Calculated properties

Compound  Symmetry  System  Theory  Remark  E_f(q = +1, E_F = E_VBM) [eV]
Ag1 Na3 O2  Ibam  Ag self-interstitial, Δμ at the growth limit of lowest defect ΔH_f  r2SCAN with HSE06 band edges  further charges may be stable  2.07